{"formula": "Ba3MgGeN4", "sg": "Pnna", "xc": "r2SCAN meta-GGA", "average on-site IFC (Ba) [N/m]": 88, "average on-site IFC (Mg) [N/m]": 174, "average on-site IFC (Ge) [N/m]": 358, "average on-site IFC (N) [N/m]": 154}